When the (110) surface of Tl5Te2Cl (I4/mcm) (ending in half a plane of Tl4Te2 over 2 Tl, from the bulk band edges) is calculated with r2SCAN+rVV10, the valence band maximum below the vacuum level is 4.16 eV.
When the (111) surface of C8H4N4O2Pb (C2221) (ending in H over N, from the bulk band edges) is calculated with r2SCAN+rVV10, the valence band maximum below the vacuum level is 6.73 eV.
When the (11-1) surface of Cu2MgSiTe3S (Cm) (ending in half a plane of Mg over Te, from the bulk band edges) is calculated with r2SCAN+rVV10, the valence band maximum below the vacuum level is 4.87 eV.
We ran r2SCAN on the (01-1) surface of Cu2InAlSe3S (P1) (ending in Cu over S, from the bulk band edges) and found that its valence band maximum below the vacuum level is 5.35 eV.
We ran r2SCAN on cubic ordered Ga0.25Al0.75N(110) surface (P-43m) (GaAlN2 termination above Al2N2, from the bulk band edges) and found that its valence band maximum below the vacuum level is 6.40 eV.
We ran r2SCAN on a (100) slab of podlesnoite (BaCa2(CO3)2F2) (half a plane of BaF2 termination above CaO, from the bulk band edges) and found that its valence band maximum below the vacuum level is 5.78 eV.
We ran HSE06 on orthorhombic KMnO4(001) surface (Pnma) (O termination above O and K, from the bulk band edges) and found that its valence band maximum below the vacuum level is 8.57 eV.
We ran HSE06 on the (10-11) surface of hexagonal FeInO3 (P63/mmc) (ending in half a plane of In over 2 O, from the bulk band edges) and found that its valence band maximum below the vacuum level is 6.11 eV.
When a (10-14) slab of spherocobaltite (CoCO3) (O termination above CoCO, from the bulk band edges) is calculated with r2SCAN+U, the valence band maximum below the vacuum level is 6.88 eV.
When the (102) surface of NbV3O10 (P-4m2) (ending in O over O (out of VO3), half a plane of O, NbO2 (out of NbO3), V (out of VO) and O, from the bulk band edges) is calculated with HSE06, the valence band maximum below the vacuum level is 9.17 eV.
We ran HSE06 on rhombohedral Cu2NiMn3O8(01-12) surface (R-3m) (half a plane of Cu termination above 2 O, from the bulk band edges) and found that its valence band maximum below the vacuum level is 5.08 eV.
We ran r2SCAN on the (111) surface of Pb2MgTeO6 (Fm-3m) (ending in half a plane of Mg over PbO3, from the bulk band edges) and found that its valence band maximum below the vacuum level is 5.45 eV.
We ran r2SCAN on orthorhombic Y2SiO4S(010) surface (Pbcm) (Y termination above 2 O, from the bulk band edges) and found that its valence band maximum below the vacuum level is 4.51 eV.
We ran r2SCAN on the (011) surface of K2U3O8(IO3)4 (P-1) (ending in K over O, from the bulk band edges) and found that its valence band maximum below the vacuum level is 5.53 eV.
We ran HSE06 on monoclinic Fe2O(SO4)2(11-1) surface (C2/m) (O (out of OS) termination above O, S (out of OS) and O, from the bulk band edges) and found that its valence band maximum below the vacuum level is 10.47 eV.
We ran r2SCAN on the (11-20) surface of RbSbF6 (R-3) (ending in F over F and F, from the bulk band edges) and found that its valence band maximum below the vacuum level is 10.35 eV.
When trigonal BaCa2Te3(10-11) surface (P-3m1) (half a plane of Ba termination above Te, from the bulk band edges) is calculated with HSE06, the valence band maximum below the vacuum level is 4.35 eV.
When rhombohedral AgIrF6(10-14) surface (R-3) (F termination above F, from the bulk band edges) is calculated with HSE06, the valence band maximum below the vacuum level is 8.82 eV.
We ran r2SCAN on orthorhombic Na2Mg2FeH8(100) surface (Pbam) (2 H termination above H, from the bulk band edges) and found that its valence band maximum below the vacuum level is 4.34 eV.
We ran HSE06 on rhombohedral Sc6MoO12(11-20) surface (R-3) (Sc termination above O, O, Sc and O, from the bulk band edges) and found that its valence band maximum below the vacuum level is 5.89 eV.
When orthorhombic TiSnS3(101) surface (Pnma) (Sn termination above S and S, from the bulk band edges) is calculated with HSE06, the valence band maximum below the vacuum level is 4.95 eV.
We ran r2SCAN on Na3As-type Na3P(10-10) surface (half a plane of Na termination above Na2P, from the bulk band edges) and found that its valence band maximum below the vacuum level is 2.74 eV.
We ran r2SCAN on monoclinic SrSiS3(001) surface (C2/m) (SrS3 termination above 2 Si, from the bulk band edges) and found that its valence band maximum below the vacuum level is 5.32 eV.
When the (01-111) surface of Ge3As2Se6 (R-3m) (ending in Se over Ge3As2Se4, from the bulk band edges) is calculated with r2SCAN+rVV10, the valence band maximum below the vacuum level is 4.56 eV.
We ran HSE06 on tetragonal Sr3Sc2O5Te(001) surface (P4/mmm) (half a plane of Te termination above Sr, from the bulk band edges) and found that its valence band maximum below the vacuum level is 6.21 eV.
When monoclinic ordered Ge0.3125Si0.6875(100) surface (Cm) (GeSi3 termination above Ge2Si2, GeSi3 and GeSi3, from the bulk band edges) is calculated with r2SCAN, the valence band maximum below the vacuum level is 4.86 eV.
When the (0001) surface of Ba3ZnTa2O9 (P-3m1) (ending in half a plane of Zn over Ba, from the bulk band edges) is calculated with r2SCAN, the valence band maximum below the vacuum level is 4.62 eV.
When monoclinic C16H14N2O4Pb(110) surface (C2/c) (half a plane of H termination above H, from the bulk band edges) is calculated with r2SCAN+rVV10, the valence band maximum below the vacuum level is 5.03 eV.
When triclinic MgGe2O5(100) surface (P-1) (O termination above Mg, from the bulk band edges) is calculated with HSE06, the valence band maximum below the vacuum level is 8.83 eV.
We ran r2SCAN on cubic PtIn6Ga2O8(110) surface (Fm-3m) (half a plane of In termination above 2 O, from the bulk band edges) and found that its valence band maximum below the vacuum level is 4.72 eV.
We ran r2SCAN on tetragonal TbBi2O4Br(114) surface (P4/mmm) (BiO2 termination above TbBr, from the bulk band edges) (remark: 4f levels left out) and found that its valence band maximum below the vacuum level is 5.69 eV.
When the (101) surface of Ba9La2S12 (C2/m) (ending in 2 S over Ba9La2S8, from the bulk band edges) is calculated with HSE06, the valence band maximum below the vacuum level is 5.15 eV.